First-principles data

cesium octahydrotriborate [Cmcm, orthorhombic] was studied in r²SCAN, where its splitting of the top two valence bands equals 0.00 eV.
Within r²SCAN, AgHf2(PO4)3 [R-3c, rhombohedral] is found to have a splitting of the top two valence bands of 0.00 eV.